Calculations on the reaction Ru(tmm)(CO)3* → Ru(CO)3* + tmm* on Ru(0001) precovered with 10.1 O per nm² (1.59 nm² cell, tmm: trimethylenemethane) with harmonic transition-state theory on rev-vdW-DF2 (remark: this method missed its lab check on clean surfaces' barriers; the barrier may be far too high, as the path may not begin at the reactant's lowest pose; DFT didn't follow the whole path; may be too fast, as any rise to the separated fragments isn't counted) yield a log10(k_1/s⁻¹), forward step, T = 200 °C of -4.7, a log10(k_1/s⁻¹), forward step, T = 300 °C of -1.5, a log10(k_1/s⁻¹), forward step, T = 400 °C of 0.8 and a common logarithm of the reaction probability per surface collision from the gas phase at 300 °C, layer blocking not included of -8.3.

With LAK on r²SCAN geometries, we obtain for an O atom (neighbours Ga at 1.85 Å (which has 4 O), Ga at 1.85 Å (4 O), Zn at 2.01 Å (3 O); 2.92 Å from the defect) at interstitial H (charge -1; as H on metal; nearest metals Zn at 1.7 Å, In at 2.2 Å, In at 2.2 Å, Ga at 2.9 Å and In at 3.3 Å) in low-density amorphous InGaZnO4 (4.75 g/cm³) (remark: such values missed their lab check; a learned potential made the glass; usually not the lowest form at this charge; includes a lasting rearrangement of the glass; the sign means little, as η is near 1) a ¹⁷O quadrupole coupling constant (C_Q) of 4.03 MHz and an asymmetry parameter η of the electric field gradient tensor of 0.99.

With DD-r²SCAN, we obtain for a Cu-on-Hf substitution in monoclinic HfO2 [P21/c, no. 14] (μ_tot(q = -1) = 2 μB, μ_tot(q = -2) = 1 μB, q = -2 in a metastable atomic configuration) (remark: the spin is unsure; the host also self-traps holes; from an extrapolated curve; such barriers missed their lab check, and real ones can be far lower) an E_b,p (classical, CC diagram, q = -2 before capture) of 0.43 eV.

Calculations on a substrate-free layer, 1.78 nm thick, parallel to the (110) plane of cubic Mo [Im-3m, no. 229] (8 atomic planes, ordered array of 7.1 F adatoms per nm² on the upper surface, at 300 K, current flow in the [1-1-1] direction) with RPBE on rescaled r²SCAN geometries (remark: not checked against measurements) yield a width-normalised ballistic conductance for a chemical potential shift of -0.2 eV of 23.9 G₀/nm, a width-normalised ballistic conductance for a chemical potential shift of -0.1 eV of 23.9 G₀/nm, a width-normalised ballistic conductance for a chemical potential shift of +0.1 eV of 24.4 G₀/nm and a width-normalised ballistic conductance for a chemical potential shift of +0.2 eV of 26.1 G₀/nm.

Calculations on AlHMe2 adsorbed on α-cristobalite SiO2(101) with 2.4 OSiMe3 and 2.4 OH per nm² (undissociated, 0.61 molecules/nm²) with r²SCAN+rVV10 (remark: distant slab atoms move, so it may depend on the cell's size; one of several forms of this termination) yield a deformation energy of the surface of 0.32 eV, an E(adsorbate in adsorbed geometry) − E(relaxed free adsorbate) of 0.23 eV, an interaction energy of the deformed adsorbate and surface of -1.70 eV and a nonlocal dispersion contribution to the adsorption energy of -0.40 eV.

Calculations on BH3(ads) on clean W(110) (undissociated, 0.88 molecules/nm²) with r²SCAN+rVV10 (remark: this method missed its lab check; counts from the monomer, though the vapour can be largely dimers) yield an E_ads (negative for stable adsorption) of -3.44 eV.